Simulation summary

Calculations on Br1 I3 In1 K1 Rb2 [No. 6] with DFT-PBEsol yield a bulk modulus B of 13 GPa. Calculations on In4 N5 Sc1 [No. 119] with DFT-PBEsol yield a bulk modulus B of 137 GPa. With Stillinger-Weber (force field), we obtain for Cd1 Hg1 Se1 Te1 [No. 6] a bulk modulus B of 47 GPa. Calculations on As2 S1 Se2 [No. 166] with DFT (LDA) yield a bulk modulus B of 48 GPa. With DFT-PBEsol, we obtain for Ti2PtSi2 [Immm] a bulk modulus B of 179 GPa. Calculations on TaRuRhCu [Pmmm] with DFT-PBEsol yield a bulk modulus B of 261 GPa. With DFT-PBEsol, we obtain for Nb2TiMo [C2/m] a bulk modulus B of 186 GPa. With PET-OMat-S (machine-learned potential), we obtain for C1 N5 Nb5 V1 [No. 156] a bulk modulus B of 303 GPa. Calculations on Al3 Bi3 Cs1 H3 K2 [No. 146] with DFT-PBEsol yield a bulk modulus B of 24 GPa. Calculations on Mg6 S1 Se5 [No. 12] with DFT-PBEsol yield a bulk modulus B of 67 GPa. Calculations on Pd1 Pt1 Ti6 [No. 200] with EAM (force field) yield a bulk modulus B of 128 GPa. With hybrid DFT (HSE06), we obtain for Al1 Zn3 [No. 166] (remark: doubtful: it relaxed to a cell whose proportions differ from the given one's by over 8%) a bulk modulus B of 72 GPa. Calculations on Pt1 Ru1 W2 [No. 139] with DFT-PBEsol yield a bulk modulus B of 334 GPa. Calculations on Al1 Ga1 Ge1 Rb2 Si1 [No. 8] with PET-MAD-S 1.6 (machine-learned potential) yield a bulk modulus B of 33 GPa. Calculations on Be1 Cl4 Cu2 [No. 121] with DFT-PBEsol yield a bulk modulus B of 33 GPa. With DFT-PBEsol, we obtain for Ag3 La1 Zn1 [No. 8] a bulk modulus B of 79 GPa. With SevenNet-0 (machine-learned potential), we obtain for Ga1 Mn1 Pt2 [No. 123] (remark: not the ground state) a bulk modulus B of 164 GPa. With HSEsol, we obtain for Ca2Ru4Ge2AsP [Amm2] a bulk modulus B of 130 GPa. Calculations on Pd1 Sn1 Zr1 [No. 216] with PET-OMAD-S (machine-learned potential) yield a bulk modulus B of 123 GPa. With PET-OMAD-S (machine-learned potential), we obtain for Heusler VFe2Ga a bulk modulus B of 230 GPa. With PET-OMAD-S+D3(BJ) (machine-learned potential), we obtain for Zn2Cd2SeS3 [P1] a bulk modulus B of 66 GPa. Calculations on Cd1 Mg1 Te4 Zn2 [No. 82] with PET-OMat-S (machine-learned potential) yield a bulk modulus B of 38 GPa. With hybrid DFT (HSE06), we obtain for Ga1 Pt1 V1 [No. 194] (remark: not the ground state; doubtful) a bulk modulus B of 197 GPa. Calculations on In7As2Sb5 [R3m] with DFT-PBEsol yield a bulk modulus B of 45 GPa. With PET-OMat-S (machine-learned potential), we obtain for Mg4 Te5 Zn1 [No. 119] a bulk modulus B of 36 GPa. Calculations on Mg1 S2 Te1 Zn2 [No. 156] with PET-OMat-S (machine-learned potential) yield a bulk modulus B of 52 GPa. With PET-MAD-S 1.6 (machine-learned potential), we obtain for Nb1 Pd8 Ta3 [No. 12] a bulk modulus B of 194 GPa. Calculations on Bi1 Co1 Ti1 [No. 216] with DFT-PBEsol yield a bulk modulus B of 138 GPa. Calculations on Al1 Cu1 Pt1 Ta1 [No. 216] with DFT-PBEsol yield a bulk modulus B of 204 GPa. With DFT-PBEsol, we obtain for Cu3 V2 [No. 139] a bulk modulus B of 182 GPa. With DFT-PBEsol, we obtain for Al2 Mo3 W3 [No. 115] a bulk modulus B of 247 GPa. With r²SCAN+D3(BJ), we obtain for C1 N1 Ta2 Zr2 [No. 10] a bulk modulus B of 200 GPa.